DFT results

crystal  symmetry  theory  magnetization M [μB per atom]
hexagonal Ag1 Ce1 Sn1  P63mc  DFT-r2SCAN  0.0
orthorhombic Fe1 Rh5 Zr6  Cmmm  DFT-r2SCAN  0.0
USnS3  Pnma  r2SCAN+rVV10  0.4
D022 VPd3  I4/mmm  DFT-r2SCAN  0.0
orthorhombic Ca2 N3 U1  Immm  DFT-r2SCAN  0.0
orthorhombic Al2 La5 Te2  Cmce  r2SCAN+rVV10  0.3
tetragonal Ir2 Ni1 O6  P42/mnm  r2SCAN+U  0.2
monoclinic F12 Np2 Rb5  C2/m  DFT-r2SCAN  0.4